Computed values

formula, space group, system, method, remark, result
amorphous In-Ga-Zn oxide (In:Ga:Zn = 3:2:1), -, "O atom (bonded to 4 In at 2.07 to 2.32 Å), defect-free, quenched sample 3", LAK on r2SCAN geometries, such values missed their lab check; a learned potential made the glass, quadrupole coupling C_Q of ¹⁷O 2.54 MHz
bixbyite In2O3, Ia-3, "Al on In's site next to N on O's site, charge 0, spin 1/2, on the In site with 6 O at a mean 2.18 Å, about C1 symmetry, nucleus: In with 1 N at 2.16 Å and 5 O at 2.16 to 2.24 Å, 2.16 Å from the atom with the most spin", r2SCAN on HSE06 geometries, the isotropic part lacks core polarization, isotropic ¹¹⁵In hyperfine coupling a -207 MHz; axial ¹¹⁵In hyperfine coupling b (A∥ = a + 2b) -1.74 MHz